Computed values

At the HSE06 level, monoclinic MgCuAgZn6 (Cm) (-0.75% biaxial strain in the (010) plane) shows a theoretical band-gap energy of 0.00 eV.